DFT results

CsKPb2Cl6 [P4/mmm] by r2SCAN (remark: doubtful: it includes the strain energy of another functional's geometry) -> E_f -1.71 eV per atom
TaVO4 (tantalum vanadium oxide) [P2_1/c] by PBEsol -> ρ 7.511 g/cm³, mean nearest-neighbor separation 1.982 Å, unit cell dimension a 5.541 Å, unit-cell edge length b 4.703 Å, lattice parameter c 5.557 Å, β (conventional cell) 115.4 deg
GaAlSb2 (gallium aluminum antimonide) [R3m], shear strain of +2.25% between the [1-100] and [11-20] directions by PBEsol -> E_strain 1.486 meV/atom, shear stress 0.734 GPa
LaYO3 (lanthanum yttrium oxide) [P3m1] by HSE06 -> computed lowest direct band-gap energy E_dir 5.964 eV
WMoN2 [P3m1], -2.4% biaxial strain in the (0001) plane, other dimensions held by LDA -> electronic DOS in a window of about ±0.2 eV centered on the Fermi energy 0.343 states/eV per atom
Al2PAs [Pm], uniaxial strain ε = +0.8% along [010] by PBE (remark: without LO-TO splitting) -> highest Γ-point phonon frequency 419 cm^-1
MgCoO2 [P3m1] by PBE (remark: not the ground state) -> largest local magnetic moment (spin contribution) 2.461 μ_B
intermetallic Fe3Co4Pd5 [Pmmm], using the Fe3Co4Ni5 cell parameters by PBE -> electronic DOS in a window of about ±0.4 eV centered on the Fermi energy 0.798 states/eV per atom, spin polarisation of the electronic states near the Fermi level -40.77 %, largest local magnetic moment (spin contribution) 2.853 μ_B
Ca2TaTiO6 (calcium tantalum titanium oxide) [Fm-3m] by MACE-MPA-0 (machine-learned potential) -> atomic volume 12.4 Å³/atom
Ta2O5 (tantalum oxide) [Cmmm], biaxially strained by +2.25% in the (001) plane by PBE -> longest O–X distance (X = first-shell neighbor) 2.283 Å, relative change in the (001) interplanar spacing -0.243 %
InGaAlN3 (indium gallium aluminum nitride) [Cmc2_1], pressurized to 10 GPa by PBE -> computed lowest direct band-gap energy E_dir 1.702 eV
Li2IrFeO4 [R-3m], at 6 GPa by PBEsol -> total magnetic moment per atom 0.59 μB per atom
WRuIr2O8 (tungsten ruthenium iridium oxide) [Pmmm], biaxially strained by -1.5% in the (001) plane by PBE -> atomic volume 10.8 Å³/atom
Nb3AsP2 [Cm], ordering with Cm symmetry, 25% of pairs unlike by LDA (remark: doubtful: it includes the strain energy of another functional's geometry) -> E_f -1.00 eV per atom
GaYN2 (gallium yttrium nitride) [Pmc2_1] by PBE -> atomic volume 14.7 Å³/atom
InOCl, sheet, biaxial in-plane strain ε = +2.4% by SevenNet-l3i5 (machine-learned potential) -> E_strain 9.667 meV/atom, mean normal membrane stress (tension positive) 2.496 N/m
ZrTa3Si4 [Pmmm] by LDA (remark: doubtful: it includes the strain energy of another functional's geometry) -> E_f -0.35 eV per atom
VMnO3F [Cmcm] by PBE+U -> largest local magnetic moment (spin contribution) 3.860 μ_B
InAgClBr [Amm2] by rev-vdW-DF2 -> effective mass of electrons 0.41 m_e
In2GaAl5N8 (indium gallium aluminum nitride) [P3m1], (0001)-plane biaxial strain: +1.6%, cell clamped out of plane by PET-MAD-S 1.6 (machine-learned potential) -> E_strain 8.044 meV/atom, average in-plane stress (tensile positive) 6.638 GPa
GdYO3 (gadolinium yttrium oxide) [P3m1] by LDA -> total magnetic moment per atom 1.40 μB per atom
GeO [P4/nmm], pressurized to 1.5 GPa by rev-vdW-DF2 -> atomic volume 13.8 Å³/atom
BaCaSi4 [P-3m1] by PBEsol -> electronic DOS in a window of about ±0.2 eV centered on the Fermi energy 0.282 states/eV per atom
4H-SrMnO3 [P63/mmc], -4.5% biaxial strain in the (0001) plane, other dimensions held by CHGNet 0.3.0 (machine-learned potential) (remark: not the ground state) -> E_strain 41.31 meV/atom, average in-plane stress (tensile positive) -14.11 GPa